Calculated properties

Q: What does binary-encounter-Bethe (BEB) theory on Hartree-Fock orbitals with an ωB97M-V threshold give for gaseous Be(OH)2 (name: dihydroxoberyllium) (remark: this method missed its lab check)?
A: The maximum of the total ionization cross section σ_ion(E) for electron collisions is 5.31 Å².

Task: estimate the binary-encounter-Bethe (BEB) theory on G0W0 levels//ωB97X-D3(BJ) result for gaseous Ga(MeCp)Me2 (name: dimethyl(methylcyclopentadienyl)gallium) (remark: this method missed its lab check).
Answer: maximum of the total ionization cross section σ_ion(E) for electron collisions 25.3 Å²